crystal & symmetry & case & method & remark & density of states within about 0.4 eV of the Fermi energy [states/eV per atom] \\
\hline
CuHg$_{3}$S$_{4}$ & #25 & - & GGA-PBE & - & 0.376 \\
ThOs$_{2}$B$_{2}$ & #70 & - & r²SCAN & - & 0.308 \\
W2Mo2SeTe7 & Pm & neutral Te-on-W antisite (next to 2 Mo and 6 Te), 24-atom cell & r2SCAN+rVV10 & - & 0.342 \\
LiAgTaNbTe$_{6}$ & #8 & - & revPBE & - & 0.251 \\
NbWS$_{3}$Se & #156 & W$_{i}^{×}$ defect, 24 atoms per supercell & GFN1-xTB (tight binding) & - & 0.466 \\
body-centered cubic Mo & - & Va$_{Mo}^{×}$ defect, 32 atoms per supercell & GGA-PBE & - & 0.647 \\
ordered In$_{0.5}$Al$_{0.5}$As$_{0.5}$Sb$_{0.5}$ & #160 & Se$_{As}$ defect, substitution level 1/7 & r²SCAN & doubtful & 0.126 \\
ordered Zr$_{0.4}$Ti$_{0.6}$ & #8 & Zr$_{Ti}^{×}$ defect (site 4 of 6), 30 atoms per supercell & GGA-PBEsol & - & 1.254 \\
Ti$_{2}$NbCAs$_{2}$ & #156 & - & GGA-PBE & - & 0.598 \\
TiP & #194 & - & GGA-PBEsol & - & 0.402 \\
Ba$_{2}$Ag$_{2}$PBi & #187 & - & GGA-PBE & doubtful & 0.129 \\
YCoGa$_{5}$ & #123 & - & GGA-PBE & - & 0.343 \\